{"compound": "ordered TcSe1.5S0.5", "space_group": "P-1, No. 2", "method": "r²SCAN+rVV10", "magnetic moment [μB/atom]": 0.00}
{"compound": "KNaSb2O6", "space_group": "R-3", "system": "wavelength: 248, thickness: 2000, diameter: 50, bias: 3, gap: HSE06, bands: semilocal", "method": "a photodiode's simulation (drift-diffusion, with HSE06's gap and AMSET on r²SCAN's bands)", "photodiode bandwidth [GHz]": 2.84, "quantum efficiency at 248 nm [%]": 100, "bandwidth-efficiency product [GHz]": 2.84, "saturation current density [A/cm²]": 208.8}
{"compound": "Be3TeO6", "space_group": "R-3, No. 148", "method": "r²SCAN", "density [g/cm³]": 3.77, "energy above competing phases [meV/atom]": 258, "cohesive energy [eV/atom]": 5.03}
{"compound": "AgTe", "space_group": "P-3m1, No. 164", "method": "r²SCAN+rVV10", "formation energy [eV/atom]": 0.09}
{"compound": "Zr2TiS3Br3", "space_group": "Pmmn, No. 59", "system": "wavelength: 633, thickness: 10", "method": "r²SCAN+rVV10", "contrast of the reflectance between polarisations at 633 nm [points]": 23}
{"compound": "Hg2GeSe4", "space_group": "P-42m, No. 111", "system": "(201)-oriented surface", "method": "r²SCAN+rVV10", "surface energy [J/m2]": 0.41}
{"compound": "NiO2", "space_group": "Fd-3m, No. 227", "system": "(210)-oriented surface, ISPIN = 1", "method": "r²SCAN", "surface energy [J/m2]": 1.84}
{"compound": "Rb5Li8Mg6H8F17", "space_group": "Amm2", "method": "HSE06", "calculated band gap [eV]": 6.84}